Computed values

H at a vacancy trap on the Zr sublattice of ZrB2 (P6/mmm, hexagonal) was studied in RPBE on rescaled r2SCAN geometries (remark: not checked against measurements), where its log₁₀ c_v for 50% H trapping at 100 °C (c_v in vacancies per host atom) equals -17.3, its log₁₀ c_v for 50% H trapping at 400 °C (c_v in vacancies per host atom) equals -10.0 and its log₁₀ c_v for 50% H trapping at 800 °C (c_v in vacancies per host atom) equals -6.7.

Within r²SCAN, H at a vacancy trap on the N sublattice of NbN (P-6m2, hexagonal) (remark: not checked against measurements) is found to have a log₁₀ c_v for 50% H trapping at 100 °C (c_v in vacancies per host atom) of -8.9, a log₁₀ c_v for 50% H trapping at 400 °C (c_v in vacancies per host atom) of -5.2 and a log₁₀ c_v for 50% H trapping at 800 °C (c_v in vacancies per host atom) of -3.6.

H at a vacancy trap on the Al sublattice of CuAl2 (I4/mcm, tetragonal) was studied in r²SCAN (remark: not checked against measurements), where its log₁₀ c_v for 50% H trapping at 100 °C (c_v in vacancies per host atom) equals -4.1, its log₁₀ c_v for 50% H trapping at 400 °C (c_v in vacancies per host atom) equals -2.3 and its log₁₀ c_v for 50% H trapping at 800 °C (c_v in vacancies per host atom) equals -1.5.

H at a vacancy trap on the Si sublattice of Ni2Si (Pnma, orthorhombic) was studied in r2SCAN+rVV10 on rescaled r2SCAN geometries (remark: not checked against measurements), where its log₁₀ c_v for 50% H trapping at 100 °C (c_v in vacancies per host atom) equals -16.3, its log₁₀ c_v for 50% H trapping at 400 °C (c_v in vacancies per host atom) equals -9.2 and its log₁₀ c_v for 50% H trapping at 800 °C (c_v in vacancies per host atom) equals -5.9.

Within r²SCAN, H at a vacancy trap on the N sublattice of TiAlN2 (I41/amd, tetragonal) (remark: not checked against measurements) is found to have a log₁₀ c_v for 50% H trapping at 100 °C (c_v in vacancies per host atom) of -35.8, a log₁₀ c_v for 50% H trapping at 400 °C (c_v in vacancies per host atom) of -19.9 and a log₁₀ c_v for 50% H trapping at 800 °C (c_v in vacancies per host atom) of -12.6.

Within r2SCAN+rVV10 on rescaled r2SCAN geometries, H trapped at a vacancy of N in ZrN (Fm-3m) (remark: not checked against measurements) is found to have a log₁₀ c_v for 50% H trapping at 100 °C (c_v in vacancies per host atom) of -27.2, a log₁₀ c_v for 50% H trapping at 400 °C (c_v in vacancies per host atom) of -15.3 and a log₁₀ c_v for 50% H trapping at 800 °C (c_v in vacancies per host atom) of -9.8.

Within RPBE on rescaled r2SCAN geometries, H trapped at a vacancy of O in RuO2 (P42/mnm) (remark: not checked against measurements; run without spin, though r2SCAN would give the crystal moments) is found to have a log₁₀ c_v for 50% H trapping at 100 °C (c_v in vacancies per host atom) of -14.3, a log₁₀ c_v for 50% H trapping at 400 °C (c_v in vacancies per host atom) of -7.9 and a log₁₀ c_v for 50% H trapping at 800 °C (c_v in vacancies per host atom) of -5.0.

H at a vacancy trap on the C sublattice of MoC (P-6m2, hexagonal) was studied in RPBE on rescaled r2SCAN geometries (remark: not checked against measurements), where its log₁₀ c_v for 50% H trapping at 100 °C (c_v in vacancies per host atom) equals -9.7, its log₁₀ c_v for 50% H trapping at 400 °C (c_v in vacancies per host atom) equals -5.6 and its log₁₀ c_v for 50% H trapping at 800 °C (c_v in vacancies per host atom) equals -3.8.

Within r²SCAN, H at a vacancy trap on the Si sublattice of Mo3Si (Pm-3n, cubic) (remark: not checked against measurements) is found to have a log₁₀ c_v for 50% H trapping at 100 °C (c_v in vacancies per host atom) of -20.8, a log₁₀ c_v for 50% H trapping at 400 °C (c_v in vacancies per host atom) of -11.8 and a log₁₀ c_v for 50% H trapping at 800 °C (c_v in vacancies per host atom) of -7.7.

H trapped at a vacancy of N in Ti2CN (I41/amd) was studied in PBEsol on rescaled r2SCAN geometries (remark: not checked against measurements), where its log₁₀ c_v for 50% H trapping at 100 °C (c_v in vacancies per host atom) equals -30.4, its log₁₀ c_v for 50% H trapping at 400 °C (c_v in vacancies per host atom) equals -16.9 and its log₁₀ c_v for 50% H trapping at 800 °C (c_v in vacancies per host atom) equals -10.7.

Within RPBE on rescaled r2SCAN geometries, H trapped at a vacancy of Si in TiSi2 (Fddd) (remark: not checked against measurements) is found to have a log₁₀ c_v for 50% H trapping at 100 °C (c_v in vacancies per host atom) of -10.3, a log₁₀ c_v for 50% H trapping at 400 °C (c_v in vacancies per host atom) of -5.8 and a log₁₀ c_v for 50% H trapping at 800 °C (c_v in vacancies per host atom) of -3.7.

Within r2SCAN+rVV10 on rescaled r2SCAN geometries, vacancy-trapped hydrogen in Au (Fm-3m, cubic) (remark: not checked against measurements) is found to have a log₁₀ c_v for 50% H trapping at 100 °C (c_v in vacancies per host atom) of -5.0, a log₁₀ c_v for 50% H trapping at 400 °C (c_v in vacancies per host atom) of -2.8 and a log₁₀ c_v for 50% H trapping at 800 °C (c_v in vacancies per host atom) of -1.7.

Within PBEsol on rescaled r2SCAN geometries, H at a vacancy trap on the Ti sublattice of TiC (Fm-3m, cubic) (remark: not checked against measurements; the lone vacancy reconstructs, with host C displaced off the lattice sites) is found to have a log₁₀ c_v for 50% H trapping at 100 °C (c_v in vacancies per host atom) of -24.5, a log₁₀ c_v for 50% H trapping at 400 °C (c_v in vacancies per host atom) of -13.6 and a log₁₀ c_v for 50% H trapping at 800 °C (c_v in vacancies per host atom) of -8.6.

Vacancy-trapped hydrogen in V (Im-3m, cubic) was studied in r²SCAN (remark: not checked against measurements; run without spin, though r2SCAN would give the crystal moments), where its log₁₀ c_v for 50% H trapping at 100 °C (c_v in vacancies per host atom) equals -5.3, its log₁₀ c_v for 50% H trapping at 400 °C (c_v in vacancies per host atom) equals -3.1 and its log₁₀ c_v for 50% H trapping at 800 °C (c_v in vacancies per host atom) equals -2.0.